According to r2SCAN, CsB5O8 (caesium pentaborate) [Pnma, orthorhombic] has a Pugh's ductility index (B/G) of 1.29, a longitudinal speed of sound of 5.62 km s⁻¹, a shear wave velocity of 3.47 km s⁻¹, an average sound velocity of 3.83 km s⁻¹, a TD of 506 K and a κL,min of 1.4 W/mK.
At the r²SCAN+U level, Li6FeCl8 [I4/mmm] shows an electric field gradient Vzz at Fe of 20.4 ×10²¹ V/m² and a (Vxx − Vyy)/Vzz at the Fe site of 0.05.